* gaseous TiF3(NH3), name: amminetrifluorotitanium: ωB97X-D3(BJ) zero-point energy 1.210 eV, lowest harmonic wavenumber 67 cm-1, highest harmonic wavenumber 3613 cm-1
* outward diffusion of O at the Rh(111) surface, the most weakly bound atom of an adsorbed layer of 5.3 O atoms/nm² (3 per cell), with the others left on the surface, from its most stable site up to 2.15 Å deep to that on the surface: RPBE + harmonic transition-state theory on rescaled rev-vdW-DF2 geometries and vibrations (remark: not checked against measurements) log10 of the rate constant in s⁻¹ (200 °C) 12.7, log10 of the rate constant in s⁻¹ (300 °C) 12.8, log10 of the rate constant in s⁻¹ (400 °C) 12.8